{"formula": "amorphous HfO2 with 6.7×10¹⁴ OH/cm²", "case": "tetrakis(dimethylamido)hafnium adsorbed on a full inhibitor layer of 1,2-ethanedithiol (bound by ethanedithiol + OH* → C2H5S2* + H2O; 3.3 per nm²), lateral cell area 1.19 nm², under 10 Pa of gas", "xc": "transition-state theory on optB88-vdW//r²SCAN+rVV10", "remark": "not checked against measurements; one patch of a glass that a learned potential made; with estimated vibrations", "log10 of the equilibrium fractional coverage by the intact molecule, ignoring reactions (250 °C)": -6.9}